Q: What does MACE-MPA-0 (machine-learned potential) give for Co$_7$Pd in No. 187?
A: The single-crystal elastic constant C44 is 70.52 GPa, the Poisson's ratio (Hill) is 0.302, the aggregate compressional wave velocity V$_P$ is 5.745 km s⁻¹, the polycrystalline transverse sound velocity is 3.061 km s⁻¹ and the Θ$_D$ (elastic) is 450.5 K.

Q: What does MACE-MPA-0 (machine-learned potential) give for LiCd$_2$GaSe$_4$ in No. 82?
A: The single-crystal elastic constant C44 is 21.62 GPa, the Poisson's ratio (Hill) is 0.309, the aggregate compressional wave velocity V$_P$ is 3.464 km s⁻¹, the polycrystalline transverse sound velocity is 1.819 km s⁻¹ and the Θ$_D$ (elastic) is 202.1 K.

Q: What does PET-MAD-S 1.6 (machine-learned potential) give for Ga$_5$AlN$_3$P$_3$ in No. 156?
A: The single-crystal elastic constant C44 is 56.00 GPa, the Poisson's ratio (Hill) is 0.268, the H$_V$ (empirical estimate) is 9.743 GPa, the aggregate compressional wave velocity V$_P$ is 6.663 km s⁻¹, the polycrystalline transverse sound velocity is 3.750 km s⁻¹ and the Θ$_D$ (elastic) is 499.3 K.

Task: estimate the MACE-MPA-0 (machine-learned potential) result for Mg$_5$CuIn in No. 123.
Answer: single-crystal elastic constant C44 25.92 GPa, Poisson's ratio (Hill) 0.275, aggregate compressional wave velocity V$_P$ 4.521 km s⁻¹, polycrystalline transverse sound velocity 2.519 km s⁻¹ and Θ$_D$ (elastic) 300.2 K

Task: estimate the SevenNet-l3i5 (machine-learned potential) result for CuNi3Au3In3 in P3m1.
Answer: single-crystal elastic constant C44 22.34 GPa, Poisson's ratio (Hill) 0.396, aggregate compressional wave velocity V$_P$ 3.454 km s⁻¹, polycrystalline transverse sound velocity 1.435 km s⁻¹ and Θ$_D$ (elastic) 186.0 K

Task: estimate the SevenNet-0 (machine-learned potential) result for Cs2Ca2AsSb in P4mm (remark: doubtful: it relaxed to a cell whose proportions differ from the given one's by over 8%).
Answer: single-crystal elastic constant C44 7.37 GPa, Poisson's ratio (Hill) 0.281, aggregate compressional wave velocity V$_P$ 2.811 km s⁻¹, polycrystalline transverse sound velocity 1.550 km s⁻¹ and Θ$_D$ (elastic) 148.4 K

Q: What does PET-OMat-S (machine-learned potential) give for GeSi$_4$C$_4$Sn in No. 82?
A: The single-crystal elastic constant C44 is 149.0 GPa, the Poisson's ratio (Hill) is 0.191, the H$_V$ (empirical estimate) is 17.95 GPa, the aggregate compressional wave velocity V$_P$ is 8.440 km s⁻¹, the polycrystalline transverse sound velocity is 5.215 km s⁻¹ and the Θ$_D$ (elastic) is 721.7 K.

Task: estimate the PET-OMat-S (machine-learned potential) result for Fe$_5$Ga$_4$Si in No. 123.
Answer: single-crystal elastic constant C44 103.0 GPa, Poisson's ratio (Hill) 0.326, aggregate compressional wave velocity V$_P$ 5.681 km s⁻¹, polycrystalline transverse sound velocity 2.886 km s⁻¹ and Θ$_D$ (elastic) 423.1 K

Task: estimate the SevenNet-0 (machine-learned potential) result for AlCo$_5$Ni$_4$ in No. 156.
Answer: single-crystal elastic constant C44 68.91 GPa, Poisson's ratio (Hill) 0.334, aggregate compressional wave velocity V$_P$ 5.605 km s⁻¹, polycrystalline transverse sound velocity 2.797 km s⁻¹ and Θ$_D$ (elastic) 416.5 K

Task: estimate the MACE-MPA-0 (machine-learned potential) result for ZrPd$_5$Ag$_2$ in No. 139.
Answer: single-crystal elastic constant C44 64.12 GPa, Poisson's ratio (Hill) 0.326, aggregate compressional wave velocity V$_P$ 4.312 km s⁻¹, polycrystalline transverse sound velocity 2.189 km s⁻¹ and Θ$_D$ (elastic) 286.3 K

Q: What does r²SCAN give for Ga$_3$AlSbAs$_3$ in No. 156?
A: The single-crystal elastic constant C44 is 34.54 GPa, the Poisson's ratio (Hill) is 0.240, the H$_V$ (empirical estimate) is 6.354 GPa, the aggregate compressional wave velocity V$_P$ is 4.973 km s⁻¹, the polycrystalline transverse sound velocity is 2.908 km s⁻¹ and the Θ$_D$ (elastic) is 331.4 K.

Task: estimate the EAM (force field) result for WPt$_4$ in No. 87.
Answer: single-crystal elastic constant C44 52.62 GPa, Poisson's ratio (Hill) 0.420, aggregate compressional wave velocity V$_P$ 3.648 km s⁻¹, polycrystalline transverse sound velocity 1.353 km s⁻¹ and Θ$_D$ (elastic) 182.8 K

Q: What does r²SCAN give for MoCu$_3$S$_4$ in No. 215 (lattice parameters set to MoCu$_3$Se$_4$ values)?
A: The single-crystal elastic constant C44 is 16.84 GPa, the maximum local spin moment is 0.652 μB, the Poisson's ratio (Hill) is 0.276, the aggregate compressional wave velocity V$_P$ is 3.539 km s⁻¹, the polycrystalline transverse sound velocity is 1.969 km s⁻¹ and the Θ$_D$ (elastic) is 232.9 K.

Task: estimate the MACE-MPA-0 (machine-learned potential) result for HfReIr$_2$Co$_2$Al$_2$ in No. 115.
Answer: single-crystal elastic constant C44 102.3 GPa, Poisson's ratio (Hill) 0.352, aggregate compressional wave velocity V$_P$ 4.898 km s⁻¹, polycrystalline transverse sound velocity 2.343 km s⁻¹ and Θ$_D$ (elastic) 323.8 K

Task: estimate the HSE12 result for Sr2In in P-62m.
Answer: single-crystal elastic constant C44 18.24 GPa, Poisson's ratio (Hill) 0.233, aggregate compressional wave velocity V$_P$ 3.238 km s⁻¹, polycrystalline transverse sound velocity 1.911 km s⁻¹ and Θ$_D$ (elastic) 183.1 K

Task: estimate the MACE-MPA-0 (machine-learned potential) result for CuInHf$_2$O$_6$ in No. 146.
Answer: single-crystal elastic constant C44 39.89 GPa, Poisson's ratio (Hill) 0.342, aggregate compressional wave velocity V$_P$ 5.015 km s⁻¹, polycrystalline transverse sound velocity 2.456 km s⁻¹ and Θ$_D$ (elastic) 351.3 K

Task: estimate the EAM (force field) result for Ti$_3$Co$_4$ in No. 139.
Answer: single-crystal elastic constant C44 90.88 GPa, Poisson's ratio (Hill) 0.361, aggregate compressional wave velocity V$_P$ 5.462 km s⁻¹, polycrystalline transverse sound velocity 2.547 km s⁻¹ and Θ$_D$ (elastic) 356.9 K

Task: estimate the PET-OMat-S (machine-learned potential) result for AuHg$_2$AlSe$_4$ in No. 121.
Answer: single-crystal elastic constant C44 22.94 GPa, Poisson's ratio (Hill) 0.348, aggregate compressional wave velocity V$_P$ 3.172 km s⁻¹, polycrystalline transverse sound velocity 1.533 km s⁻¹ and Θ$_D$ (elastic) 169.3 K

Q: What does MACE-MPA-0 (machine-learned potential) give for Lu$_2$Pd$_3$ZnSi$_4$ in No. 115?
A: The single-crystal elastic constant C44 is 26.53 GPa, the Poisson's ratio (Hill) is 0.390, the aggregate compressional wave velocity V$_P$ is 4.485 km s⁻¹, the polycrystalline transverse sound velocity is 1.907 km s⁻¹ and the Θ$_D$ (elastic) is 250.0 K.

Q: What does r²SCAN give for Rh$_2$Ga$_2$Sn in No. 164?
A: The single-crystal elastic constant C44 is 27.32 GPa, the Poisson's ratio (Hill) is 0.360, the aggregate compressional wave velocity V$_P$ is 4.696 km s⁻¹, the polycrystalline transverse sound velocity is 2.197 km s⁻¹ and the Θ$_D$ (elastic) is 286.9 K.

Q: What does vdW-DF3-opt1 give for Cs$_2$AgAuSe$_2$ in No. 187?
A: The single-crystal elastic constant C44 is 15.11 GPa, the Poisson's ratio (Hill) is 0.295, the aggregate compressional wave velocity V$_P$ is 2.966 km s⁻¹, the polycrystalline transverse sound velocity is 1.598 km s⁻¹ and the Θ$_D$ (elastic) is 168.9 K.

Task: estimate the MEAM (force field) result for Co3Ni2 in P4/mmm.
Answer: single-crystal elastic constant C44 119.0 GPa, Poisson's ratio (Hill) 0.302, aggregate compressional wave velocity V$_P$ 6.079 km s⁻¹, polycrystalline transverse sound velocity 3.236 km s⁻¹ and Θ$_D$ (elastic) 483.7 K

Q: What does PET-OMat-S (machine-learned potential) give for Co$_2$Al$_2$Sn in No. 164?
A: The single-crystal elastic constant C44 is 61.77 GPa, the Poisson's ratio (Hill) is 0.283, the aggregate compressional wave velocity V$_P$ is 5.853 km s⁻¹, the polycrystalline transverse sound velocity is 3.218 km s⁻¹ and the Θ$_D$ (elastic) is 431.8 K.

Q: What does HSE give for IrRh6Cd in P4/mmm?
A: The single-crystal elastic constant C44 is 154.5 GPa, the Poisson's ratio (Hill) is 0.269, the aggregate compressional wave velocity V$_P$ is 5.701 km s⁻¹, the polycrystalline transverse sound velocity is 3.205 km s⁻¹ and the Θ$_D$ (elastic) is 438.6 K.

Q: What does PET-OMat-S (machine-learned potential) give for V$_5$Pd$_2$ in No. 139?
A: The single-crystal elastic constant C44 is 32.34 GPa, the Poisson's ratio (Hill) is 0.398, the aggregate compressional wave velocity V$_P$ is 5.279 km s⁻¹, the polycrystalline transverse sound velocity is 2.174 km s⁻¹ and the Θ$_D$ (elastic) is 303.9 K.

Q: What does MACE-MPA-0 (machine-learned potential) give for LaRu$_3$Ni$_2$ in No. 191?
A: The single-crystal elastic constant C44 is 59.25 GPa, the Poisson's ratio (Hill) is 0.355, the aggregate compressional wave velocity V$_P$ is 4.601 km s⁻¹, the polycrystalline transverse sound velocity is 2.181 km s⁻¹ and the Θ$_D$ (elastic) is 287.4 K.

Q: What does PET-OMat-S (machine-learned potential) give for V5Ru4Co in P4/mmm?
A: The single-crystal elastic constant C44 is 91.35 GPa, the Poisson's ratio (Hill) is 0.352, the aggregate compressional wave velocity V$_P$ is 5.859 km s⁻¹, the polycrystalline transverse sound velocity is 2.796 km s⁻¹ and the Θ$_D$ (elastic) is 395.1 K.

Q: What does PET-MAD-S 1.6 (machine-learned potential) give for Ba$_5$AuZn$_4$ in No. 123?
A: The single-crystal elastic constant C44 is 16.87 GPa, the Poisson's ratio (Hill) is 0.261, the aggregate compressional wave velocity V$_P$ is 2.915 km s⁻¹, the polycrystalline transverse sound velocity is 1.657 km s⁻¹ and the Θ$_D$ (elastic) is 170.7 K.

Task: estimate the r²SCAN result for MgCdSe$_2$ in No. 123.
Answer: single-crystal elastic constant C44 37.87 GPa, Poisson's ratio (Hill) 0.263, aggregate compressional wave velocity V$_P$ 4.642 km s⁻¹, polycrystalline transverse sound velocity 2.632 km s⁻¹ and Θ$_D$ (elastic) 311.3 K

Task: estimate the MACE-MPA-0 (machine-learned potential) result for Ta4VFe3 in I4/mmm.
Answer: single-crystal elastic constant C44 70.88 GPa, Poisson's ratio (Hill) 0.344, aggregate compressional wave velocity V$_P$ 4.793 km s⁻¹, polycrystalline transverse sound velocity 2.340 km s⁻¹ and Θ$_D$ (elastic) 319.3 K

Task: estimate the MACE-MPA-0 (machine-learned potential) result for CrRuIr$_2$ in No. 123.
Answer: single-crystal elastic constant C44 248.4 GPa, Poisson's ratio (Hill) 0.221, aggregate compressional wave velocity V$_P$ 6.159 km s⁻¹, polycrystalline transverse sound velocity 3.687 km s⁻¹ and Θ$_D$ (elastic) 505.3 K

Task: estimate the MACE-MPA-0 (machine-learned potential) result for SnSi4CGe4 in I-4m2.
Answer: single-crystal elastic constant C44 25.64 GPa, Poisson's ratio (Hill) 0.360, H$_V$ (empirical estimate) 3.479 GPa, aggregate compressional wave velocity V$_P$ 4.911 km s⁻¹, polycrystalline transverse sound velocity 2.298 km s⁻¹ and Θ$_D$ (elastic) 282.3 K